Calculated properties

GGA-PBE predicts that sodium tantalum niobium oxide (Na2TaNbO6) (space group P4/mmm, No. 123) (shear strain of +1.12% between the [001] and [100] directions) has an energy difference ΔE with respect to the unstrained lattice of 0.371 meV per atom and a shear stress component of 0.855 GPa.